Formula	Case	Theory	Remark	Result
amorphous InGaZnO4 of low density (5.53 g/cm³)	O atom (bonded to 1 Ga and 2 Zn at 1.82 to 1.98 Å), defect-free, quenched sample 7	r²SCAN with semicore states	such values missed their lab check; a learned potential made the glass	¹⁷O QCC (C_Q) 5.62 MHz
α-cristobalite SiO2(101) with 4.9 single silanols per nm²	reaction Sn-O-H* + HfCl4 → Sn-O-HfCl3* + HCl (next cycle's ligand exchange; following O-H* + SnCl4 → O-SnCl3* + HCl and then O-SnCl3* + H2O → O-SnCl2(OH)* + HCl and then O-SnCl2(OH)* + H2O → O-SnCl(OH)2* + HCl and then O-SnCl(OH)2* + H2O → O-Sn(OH)3* + HCl; the grafted Sn is bonded to one O and one OH of the surface), 1.63 nm² cell	r²SCAN+rVV10	-	d(H–Cl) at the TS (bond formed) 1.31 angstrom; d(Hf–O) at the TS (bond formed) 1.98 angstrom; TS bond length of the O–H bond that is cleaved 1.85 angstrom; TS bond length of the Hf–Cl bond that is cleaved 2.85 angstrom; lower bound on ν_imag at the transition state 55 1/cm